Calculated properties

## adsorbed Au monomer on clean NiSi(010) (Miller indices referred to the Pnma cell with shortest edge b)
transition-state theory on rev-vdW-DF2 with r²SCAN+rVV10's prefactor results
remark: the same calculation in r2SCAN+rVV10 missed its lab check on barriers; the thin slab distorts; the surface is metastable, as it has a lower form
site-to-site jump frequency per path along the second-easiest direction at 25 °C: 2.3e-07 s⁻¹
site-to-site jump frequency per path along the second-easiest direction at 100 °C: 0.0015 s⁻¹
site-to-site jump frequency per path along the second-easiest direction at 250 °C: 32 s⁻¹
site-to-site jump frequency per path along the second-easiest direction at 400 °C: 8100 s⁻¹

## aqueous [Pt(CH3N5)(OH)(H2O)2]⁺, square planar, singlet, ligand bound by 1 ring N, protonated at ring N; ligand, in any protonation state: 5-aminotetrazolate
ωB97M-V/SMD//B3LYP-D4 with no outer waters results
E<sub>HOMO</sub>: -9.314 eV
LUMO level (possibly a diffuse orbital): 0.584 eV
ΔG<sub>solv</sub> (implicit solvent): -295.0 kJ mol⁻¹
dipole moment about the center of mass: 1.78 D

## amorphous InGaZnO4 of low density (4.75 g/cm³), O atom (of a hydroxyl; neighbours Zn at 2.08 Å (which has 4 O), Zn at 2.13 Å (4 O), In at 2.17 Å (5 O); H at 0.971 Å; 0.97 Å from the defect) at interstitial H (charge -1; as a hydroxyl; nearest metals Zn at 2.5 Å, In at 2.6 Å, Zn at 2.6 Å, In at 3.0 Å and Zn at 3.0 Å)
r²SCAN ΔSCF results
remark: a learned potential made the glass; it may ionize in a larger cell; metals trap two of the electrons, and in HSE06 such forms are almost never as stable as charge +1; without the cell's charged background, about 0.2 eV higher per unit of positive charge
O 1s BE shift vs. mean O BE of the defect-free film: 1.67 eV

## glassy SiO<sub>2</sub>, one CO molecule
r²SCAN+rVV10 results
remark: not checked against measurements; a learned potential made the glass
binding energy at the deepest site in the host (free gas as zero, negative if bound, median across 5 cells): -0.30 eV
median of the minimum-energy-site solution energies of 5 cells (ZPVE included, free gas as reference, negative means bound): -0.28 eV

## ZnEt2 adsorbed on bare monoclinic HfO2(-111), adsorbed as the whole molecule, 0.76 per square nanometre
RPBE-D3//r²SCAN+rVV10 results
remark: not checked against measurements
E<sub>ads</sub> (negative for stable adsorption): -0.93 eV

## wurtzite AlN with In on 8.33% of the cation sites, (0001) film at +1% biaxial strain, one quasi-random Al44In4N48 cell
DFT-PBEsol results
remark: not checked against measurements
ε<sub>⊥</sub>(0) relative to c at fixed strain: 8.78
static dielectric tensor component ε<sub>33</sub> at fixed strain: 10.35

## amorphous indium gallium zinc oxide with an atomic ratio of In:Ga:Zn = 10:1:1, In atom (bonded to 5 O; 3.02 Å from the defect) at interstitial H (charge +1; as a hydroxyl; nearest metals In at 2.7 Å, In at 2.7 Å, In at 2.8 Å, In at 2.8 Å and In at 2.9 Å)
HSE06 on r²SCAN geometries results
remark: such values missed their lab check, which had only other elements; a learned potential made the glass
¹¹⁵In quadrupolar coupling constant C_Q: -111 MHz

## AlH<sub>3</sub>I adsorbed on Al-terminated theta-CuAl<sub>2</sub>(001)
rev-vdW-DF2 results
remark: this method missed its lab check
formation energy relative to Al(s), HI(g) and H<sub>2</sub>(g): -2.39 eV

## P-substituted 4H-SiC (P63mc, 2.08% of Si atoms replaced, dopant density 1.0×10²¹ cm⁻³), ordered array of neutral impurities on quasi-cubic (k) sites, 4 nearest-neighbor C, pure host's r2SCAN lattice, local symmetry 3m, spin-orbit coupling neglected
DFT-r2SCAN results
remark: the same calculation in HSE06 missed its lab check; another form is close in energy, and other methods may prefer it
optical effective mass m*<sub>opt</sub> from rigidly filling the undoped host's conduction band with as many electrons: 0.430 m0
unscreened Drude plasma frequency of the pure host with equivalent rigid-band electron doping: 1.80 eV

## diamond-cubic germanium [No. 227], complex formed by hydrogen in an interstitial position and a vacancy, at the measured lattice, charge -3, atom: Ge with 1 H at 1.54 Å and 3 Ge at 2.43 to 2.44 Å, 1.5 Å from the defect
r²SCAN ΔSCF results
remark: such values missed their lab check; one k-point can split like atoms by about 0.3 eV
Ge 2p core-level binding energy shift from the defect-free crystal: -0.61 eV
Ge 2p BE shift due to initial-state effects, relative to the perfect lattice: -0.69 eV
final-state term of the Ge 2p CLS (referenced to the defect-free bulk): 0.08 eV

## an extra Li atom in amorphous La2O3, charge +1, mean over cells
r²SCAN+rVV10 on r²SCAN geometries results
remark: not checked against measurements; a learned potential made the glass
E<sub>m</sub> for migration 10 Å away from the lowest-energy site: 1.76 eV

## 5L MoS<sub>2</sub> (AbA/BcB/AbA/BcB/AbA), stacking listed bottom to top, anions in uppercase
optB86b-vdW results
remark: not checked against measurements
average electrostatic potential at the atoms of layer 2 relative to those of layer 1 (layers numbered from the bottom): -48.9 mV
average electrostatic potential at the atoms of layer 3 relative to those of layer 2 (layers numbered from the bottom): 57.0 mV
average electrostatic potential at the atoms of layer 4 relative to those of layer 3 (layers numbered from the bottom): -57.0 mV
average electrostatic potential at the atoms of layer 5 relative to those of layer 4 (layers numbered from the bottom): 48.9 mV

## the gas-phase reaction TiCl3(NHEt) → TiCl3(NH2) + C2H4
CCSD(T)//PBE0-D3(BJ) results
remark: not checked against measurements
ΔH‡ (298 K), one step: 298.1 kJ mol⁻¹

## α-Al2O3 [R-3c], Hf on Al's site, net spin 1 μB at charge 0 and 0 μB at charge -1
DD-r²SCAN results
(-/0) charge transition level above the VBM: 8.71 eV
(-/0) charge transition level below the CBM: 1.44 eV

## gas-phase ion-pair formation e⁻ + AsMe2(iPr) → AsMe(iPr)⁺ + CH3⁻ + e⁻
ωB97M-V//ωB97X-D3(BJ) results
remark: not checked against measurements
thermochemical threshold E<sub>th</sub>(0 K): 10.04 eV

## gaseous CuCp(OH2), name: aqua(cyclopentadienyl)copper
ωB97M-V//ωB97X-D3(BJ) results
ΔE for cation relaxation from the neutral equilibrium structure to a rearranged structure: -0.15 eV
anion relaxation energy, E(relaxed) − E(at neutral geometry), for an anion in loosely bound fragments: -0.06 eV

## gas-phase dissociative electron attachment e⁻ + CrMe2 → CrMe⁻ + CH3
B2GP-PLYP-D3(BJ)//ωB97X-D3(BJ) results
remark: not checked against measurements; spin-contaminated
thermochemical threshold E<sub>th</sub>(0 K): 1.51 eV

## the reaction Ru(chd)(CO)3* → Ru(CO)3* + chd* on Ru(0001), chd: 1,3-cyclohexadiene
harmonic transition-state theory on optB88-vdW//rev-vdW-DF2 results
remark: the same calculation in rev-vdW-DF2 missed its lab check on barriers; only an estimate, as no saddle converged
log₁₀ of the forward rate constant k<sub>f</sub> (s⁻¹) at 200 °C: -1.4
log₁₀ of the forward rate constant k<sub>f</sub> (s⁻¹) at 300 °C: 1.2
log₁₀ of the forward rate constant k<sub>f</sub> (s⁻¹) at 400 °C: 3.1
log10 of the reverse rate constant in s⁻¹ at 300 °C, per site at unit coverages: -5.8
log10 of the probability of reaction per surface impingement from the gas at 300 °C: 0.0

## rutile TiO<sub>2</sub> with 1 Sc_Ti and 1 Li_i per 8-f.u. cell, lowest-energy config. found, stress σ = 0, s.g. P1
DFT-PBEsol results
remark: not checked against measurements
lowest zone-center optical phonon frequency of the 25-atom cell without LO-TO splitting: 50 cm-1
highest optical phonon frequency at q = 0 (25-atom cell, no non-analytical correction): 793 cm-1

## gaseous CaBr, name: calcium monobromide
ωB97M-V without VV10//ωB97X-D3(BJ) results
remark: not checked against measurements
mean static electronic polarizability ⟨α⟩: 19.8 Å^3

## NiAs-type nickel antimonide
LAK results
remark: not checked against measurements
areal ballistic conductance for transport normal to the (0001) plane: 0.764 ×10¹⁵ S/m²
areal ballistic conductance for transport normal to the (10-10) plane: 0.724 ×10¹⁵ S/m²
areal ballistic conductance for transport normal to the (11-20) plane: 0.726 ×10¹⁵ S/m²
areal ballistic conductance for transport normal to the (10-11) plane: 0.703 ×10¹⁵ S/m²
ballistic conductance per area, mean over all planes: 0.711 ×10¹⁵ S/m²

## cleavage of the Si–C bond by aqueous F⁻ in the Si(NH<sub>2</sub>)<sub>3</sub>-CH<sub>2</sub>SiH<sub>3</sub> cluster model of SiCN, associative pathway, 3 additional explicit waters, etchant concentration 1 mol/L
ωB97M-V/SMD//B3LYP-D4 results
remark: this method missed its lab check
electronic energy of the entrance-channel complex relative to the separated-reactant asymptote: -40.9 kJ mol⁻¹
ΔE<sub>elec</sub> of TS1 (Si-F formation) vs. separated reactants: -9.6 kJ mol⁻¹
electronic energy of the adduct intermediate relative to the separated reactants: -23.9 kJ mol⁻¹
electronic energy of the second transition state (Si–C bond breaking with hydrogen transfer) with respect to the isolated reactants: 81.0 kJ mol⁻¹
electronic energy of the exit-channel complex relative to the separated-reactant asymptote: -117.1 kJ mol⁻¹

## bare W(110) surface, reaction C6H13S* → C6H13* + S* at a full inhibitor layer of hexanethiol (bound by HexSH → C6H13S* + ½ H2; 6.1 per nm²), supercell area of 1.48 nm²
transition-state theory on r²SCAN+rVV10 results
remark: this method missed its lab check on layers' densities and losses; the products may lie far above their lowest places; the reference surface relaxed to a lower form
log10(k<sub>rev</sub>/s⁻¹) at 250 °C: 7.3

## an isolated pair of neutral Mn and Au atoms, lowest electronic state found, classical scattering by the repulsive part of the potential, by centre-of-mass energy
scalar-relativistic LDA results
remark: not checked against measurements
diffusion cross-section Q⁽¹⁾ at E = 100 eV: 4.32 Å²
diffusion cross-section Q⁽¹⁾ at E = 300 eV: 2.76 Å²
diffusion cross-section Q⁽¹⁾ at E = 1000 eV: 1.59 Å²
diffusion cross-section Q⁽¹⁾ at E = 3000 eV: 0.879 Å²